Computed values

cassiterite (tin dioxide), In replacing Sn paired with F replacing O, charge +1, spin 1/2, about Cs symmetry, nucleus: Sn with 5 O at 2.00 to 2.06 Å and 1 F at 2.17 Å, 3.91 Å from the atom with the most spin
functional: HSE
remark: the isotropic part lacks core polarization
a_iso(¹¹⁹Sn): 10.9 MHz
anisotropic part (A∥ − a)/2 of the ¹¹⁹Sn hyperfine interaction: -0.34 MHz